SnGeSi14 (space group P-42m), Ga substituting for Si (site 1 of 5), 1 in 28 / PET-MAD-S 1.6 (machine-learned potential) / substitution energy: 0.15 eV